formula, system, method, remark, result
a free-standing (-111) film of 5 cation layers cut from monoclinic (P21/c) ZrO2, with 4 H2O taken up on each face per 44 Å² cell, r²SCAN+rVV10, not checked against measurements; some molecules are loosely bound and turn easily; sensitive to the arrangement of H; the k-mesh can miss a band edge, electron affinity measured from the bulk EC to the mean of the two surface vacuum levels 1.42 eV
(001)-cut slab of alpha-PbO2-type TiO2 (Pbcn) with 3 cationic layers and vacuum on both sides, "Miller indices referred to a 4.5 × 5.5 × 4.9 Å cell, clean surface", one-shot HSE06 on r²SCAN+rVV10 orbitals and geometries, not checked against measurements; one-shot gaps come out too wide in this compound; the k-mesh can miss a band edge, Eea averaged over the two sides 3.55 eV; calculated Eg (counting any surface states) 4.12 eV
a free-standing (111) film of 5 cation layers cut from monoclinic (P21/c) HfO2, with 1 HF taken up on each face per 49 Å² cell, r²SCAN+rVV10, not checked against measurements; sensitive to the arrangement of H; the k-mesh can miss a band edge, electron affinity measured from the bulk EC to the mean of the two surface vacuum levels 3.18 eV
a free-standing (100) film of 5 cation layers cut from antipolar orthorhombic (Pbca) Hf0.5Zr0.5O2, "indexed on a 10.0 × 5.2 × 5.1 Å cell, Hf and Zr in alternate planes, bare", HSE06 on r²SCAN+rVV10 geometries, not checked against measurements; the k-mesh can miss a band edge, electron affinity χ referenced to the bulk CBM on the side with the higher vacuum level 3.25 eV; electron affinity from the bulk CBM at the surface with the lower vacuum level 2.96 eV